Q: What does r2SCAN+rVV10 shifted to the HSE06 gap give for NaScSn2Cl8 in P2/m?
A: The threshold energy for direct absorption of 1 per micrometer is 3.62 eV, the calculated absorption onset relative to the band gap is 0.11 eV, the threshold energy for direct absorption of 10 per micrometer is 3.93 eV, the absorption coefficient at 589 nm from direct transitions is 0.00 per μm and the ideal PCE at 0.5 μm absorber thickness (direct transitions only) is 0.8 %.

Task: estimate the r2SCAN shifted to the HSE06 gap result for GaVO<sub>4</sub> in I-4, no. 82.
Answer: threshold energy for direct absorption of 1 per micrometer 5.27 eV, calculated absorption onset relative to the band gap 0.26 eV, threshold energy for direct absorption of 10 per micrometer 5.32 eV, absorption coefficient at 589 nm from direct transitions 0.00 per μm and ideal PCE at 0.5 μm absorber thickness (direct transitions only) 0.0 %

Q: What does r2SCAN shifted to the HSE06 gap give for Cs2ThW3O12 in R-3m?
A: The threshold energy for direct absorption of 1 per micrometer is 4.04 eV, the calculated absorption onset relative to the band gap is 0.54 eV, the threshold energy for direct absorption of 10 per micrometer is 4.62 eV, the absorption coefficient at 589 nm from direct transitions is 0.00 per μm and the ideal PCE at 0.5 μm absorber thickness (direct transitions only) is 0.1 %.

Task: estimate the r2SCAN shifted to the HSE06 gap result for Ra<sub>3</sub>Gd<sub>2</sub>MoO<sub>9</sub> in P-3m1, no. 164.
Answer: threshold energy for direct absorption of 1 per micrometer 3.29 eV, calculated absorption onset relative to the band gap 0.17 eV, threshold energy for direct absorption of 10 per micrometer 4.28 eV, absorption coefficient at 589 nm from direct transitions 0.00 per μm and ideal PCE at 0.5 μm absorber thickness (direct transitions only) 2.2 %